Simulation summary

Formula  Symmetry  Method  Remark  ΔEf [eV atom⁻¹]
HfZr2VN4  No. 8  r2SCAN  -  -1.76
Hf6CN2  No. 162  WC  doubtful: it includes the strain energy of another functional's geometry  -1.14
Ru4PdGa5  No. 123  TM  doubtful: it includes the strain energy of another functional's geometry  -0.47
Mg6SnO8  No. 225  MS0  doubtful: it includes the strain energy of another functional's geometry  -2.65